DFT results

Q: What does PBEsol+DMFT give for a neutral vacancy on the Mn sublattice (site 1 of 3) in Mn5Al intermetallic [Cmmm, no. 65] (supercell size: 36 atoms)?
A: The largest long-lived d-shell local moment in the paramagnetic state is 2.624 Bohr magnetons and the largest equal-time local magnetic moment of any d shell is 3.026 Bohr magnetons.

Q: What does HSE06 give for RhCoZnGa intermetallic [F-43m, no. 216]?
A: The near-Fermi-level density of states (DOS, window half-width ≈ 0.4 eV) is 0.295 states/eV per atom.